Calculated properties

Crystal & Symmetry & System & Functional & Remark & Result \\
\hline
Pd5AuSi & P4/mmm & - & DFT-r2SCAN & - & principal EFG component Vzz at the Au site 3.36 ×10²¹ V/m²; EFG asymmetry (Au) 0.00; unsigned quadrupole coupling constant (QCC) of Au 44.5 MHz; highest nuclear quadrupole resonance frequency of gold 22.2 MHz; principal EFG component Vzz at the Si site 0.12 ×10²¹ V/m² \\
LaNb7O12 & P21/c & holes & r2SCAN + SOC & The undoped crystal's own electrons and holes change the coefficient by 10 μV/K or more up to 10¹⁹ per cm³ at 600 K and up to 10²⁰ at 900 K, and the second set's often at heavier doping and lower temperature too. Those values hang on the gap, and on giving electrons and holes the same relaxation time. r2SCAN usually makes a gap too narrow & absolute Seebeck coefficient S(T = 600 K) at doping level N = 1e+21 cm⁻³ 88 μV K⁻¹ \\
tetragonal NaSr2AmTi4O12 & P-42m & - & DFT-HSE06 & - & theoretical band gap 3.0 eV \\
2H-silver gallium oxide & P63/mmc & - & r2SCAN + SOC & The undoped crystal's own electrons and holes change the coefficient by 10 μV/K or more up to 10¹⁸ per cm³ at 900 K, and the second set's often at heavier doping and lower temperature too. Those values hang on the gap, and on giving electrons and holes the same relaxation time. r2SCAN usually makes a gap too narrow. HSE06 gives these bands a gap of 2.05 eV & a-axis Seebeck coefficient αa (undoped, T = 600 K) -420 μV K⁻¹; intrinsic Scc(600 K) -708 μV K⁻¹ \\
tetragonal Ba3Y2O6 & I4/mmm & Cl on the O site, site 4e, (x, y, z) = (0, 0, 0.3), μ limit with the lowest defect E_form & r2SCAN with HSE06 band edges & further charges may be stable & defect formation enthalpy with the Fermi energy at midgap -0.21 eV \\
Te2SO7 & Pmn21 & Sn on Te's site, in the growth that favours it most & r2SCAN+rVV10 with HSE06 band edges & further charges may be stable & formation energy in the 0 charge state with the Fermi level at the valence band maximum 0.76 eV \\
cubic Ca3Pb & Pm-3m & - & HSE06 + SOC & - & intrinsic carrier density at 300 K 8.4e+19 per cm³; intrinsic carrier density at 900 K 2e+20 per cm³ \\
orthorhombic Ag4AuZn & Amm2 & 197Au Mössbauer spectrum & DFT-r2SCAN & - & ΔEQ(Au) -0.66 mm/s; principal EFG component Vzz at the Au site -6.20 ×10²¹ V/m²; EFG asymmetry (Au) 0.05 \\
ZnTa2O6 & Pbcn & W on Ta's site, site 4c at 0 0.44 0.25 & r2SCAN with HSE06 band edges & - & ZPL energy for hole capture by the 0 charge state 3.75 eV; Franck–Condon shift for hole capture at charge 0 0.86 eV; average vibrational quantum for hole capture by a center of charge 0 84 meV; lower bound on the HR factor for hole capture at charge 0 10.2; classical nonradiative hole-trapping barrier (defect charge 0 before capture) 2.45 eV; peak photon energy emitted if hole capture by the 0 charge state is radiative 2.90 eV \\
Ag2AuV3S6 & P-62m & 197Au Mössbauer spectrum & DFT-r2SCAN & - & ΔEQ(Au) -4.32 mm/s; principal EFG component Vzz at the Au site -40.7 ×10²¹ V/m²; EFG asymmetry (Au) 0.02 \\
tetragonal UFe5Si3 & P4/mmm & - & DFT-r2SCAN & - & μ_U -2.28 Bohr magnetons \\
cubic Sr6Sn2N & Fm-3m & - & DFT-r2SCAN & - & volume 33 A^3/atom \\